First-principles data

According to SevenNet-0 (machine-learned potential), RuNiCuAl in No. 99 (under uniaxial strain of +2% in the [001] direction) (remark: doubtful: it relaxed to a cell whose proportions differ from the given one's by over 8%) has a cell volume per atom of 12.6 Å3/atom.